DFT results

Fm-3m SrO(100) on C2/m Sc2Si2O7(110) by r2SCAN+rVV10 with HSE06 band edges → valence-band offset (SrO minus Sc2Si2O7) 0.429 eV, conduction-band offset (SrO minus Sc2Si2O7) -1.18 eV
CaFe2O4-type SrIn2O4(100)/rhombohedral RbLuO2(0001) heterointerface by r2SCAN+rVV10 with HSE06 band edges → valence-band offset (SrIn2O4 minus RbLuO2) -0.627 eV, conduction-band offset (SrIn2O4 minus RbLuO2) -2.31 eV
orthorhombic GeSe(001)/trigonal Si3N4(10-10) heterointerface by r2SCAN+rVV10 with HSE06 band edges → valence-band offset (GeSe minus Si3N4) 0.930 eV, conduction-band offset (GeSe minus Si3N4) -3.88 eV
eulytite-type Bi4Ge3O12(110)/cubic Ar(110) heterointerface by r2SCAN+rVV10 with HSE06 band edges → valence-band offset (Bi4Ge3O12 minus Ar) 3.70 eV, conduction-band offset (Bi4Ge3O12 minus Ar) -2.12 eV
rhombohedral Ba2BiSbO6(10-14)/cubic BaSnO3(110) heterointerface, coincidence cell 2 by r2SCAN+rVV10 with HSE06 band edges → valence-band offset (Ba2BiSbO6 minus BaSnO3) 1.64 eV, conduction-band offset (Ba2BiSbO6 minus BaSnO3) 1.76 eV
cubic TiNiSn(100)/orthorhombic Sr2In2O5(100) heterointerface by r2SCAN+rVV10 with HSE06 band edges → valence-band offset (TiNiSn minus Sr2In2O5) 1.14 eV, conduction-band offset (TiNiSn minus Sr2In2O5) -0.564 eV
R-3m GeSb2Te4(0001) on P63/mmc WS2(0001), fit 2 by r2SCAN+rVV10 with HSE06 band edges → valence-band offset (GeSb2Te4 minus WS2) 0.712 eV, conduction-band offset (GeSb2Te4 minus WS2) -0.565 eV
X1-La2SiO5(010)/tetragonal SnO2(100) heterointerface by r2SCAN+rVV10 with HSE06 band edges → valence-band offset (La2SiO5 minus SnO2) 1.03 eV, conduction-band offset (La2SiO5 minus SnO2) 4.42 eV
P42/nmc HfO2(101) on R-3m RbDyS2(0001) by r2SCAN+rVV10 with HSE06 band edges (remark: 4f levels left out) → valence-band offset (HfO2 minus RbDyS2) -5.54 eV, conduction-band offset (HfO2 minus RbDyS2) -2.37 eV
monoclinic LaTaO4(001)/tetragonal NiF2(100) heterointerface by r2SCAN+rVV10 with HSE06 band edges → valence-band offset (LaTaO4 minus NiF2) -0.561 eV, conduction-band offset (LaTaO4 minus NiF2) -1.55 eV
antiperovskite Sr3BiN(110)/cubic CdS(110) heterointerface by r2SCAN+rVV10 with HSE06 band edges → valence-band offset (Sr3BiN minus CdS) 1.86 eV, conduction-band offset (Sr3BiN minus CdS) 0.474 eV
R-3 BaSnF6(10-10) on P42/nmc ZrO2(001) by r2SCAN+rVV10 with HSE06 band edges → valence-band offset (BaSnF6 minus ZrO2) -3.21 eV, conduction-band offset (BaSnF6 minus ZrO2) -1.15 eV
C2/c LiTa3O8(010) on P-31m CaSb2O6(11-20) by r2SCAN+rVV10 with HSE06 band edges → valence-band offset (LiTa3O8 minus CaSb2O6) 0.456 eV, conduction-band offset (LiTa3O8 minus CaSb2O6) 0.557 eV
SiO2(110) (I-42d)/rhombohedral NaYS2(10-14) heterointerface by r2SCAN+rVV10 with HSE06 band edges → valence-band offset (SiO2 minus NaYS2) -2.96 eV, conduction-band offset (SiO2 minus NaYS2) 1.68 eV
Pnma ThSe2(100) on Pm-3m BaSnO3(100) by r2SCAN+rVV10 with HSE06 band edges → valence-band offset (ThSe2 minus BaSnO3) 2.21 eV, conduction-band offset (ThSe2 minus BaSnO3) 0.679 eV
rocksaline MgMoN2(10-12)/cubic Ge(100) heterointerface by r2SCAN+rVV10 with HSE06 band edges → valence-band offset (MgMoN2 minus Ge) 0.0704 eV, conduction-band offset (MgMoN2 minus Ge) 0.679 eV